Simulation summary

r2SCAN meta-GGA gives H at an interstitial site of the Σ5 (310)[001] symmetrical tilt boundary in CsCl-structured RhAl (one segregated atom for every 0.84 nm² of boundary) (remark: not checked against measurements) a segregation energy at the most stable site, relative to an interstitial site in bulk RhAl (negative = favourable) of -1.47 eV.